Calculated properties

Compound & Symmetry & Method & Result \\
\hline
tetragonal BaZrN$_2$ & P4/nmm & r²SCAN & highest polar longitudinal frequency 746 cm-1 \\
tetragonal AgGaGeSe$_4$ & I$\bar{4}$ & r2SCAN and r2SCAN+rVV10 & static dielectric constant 10 \\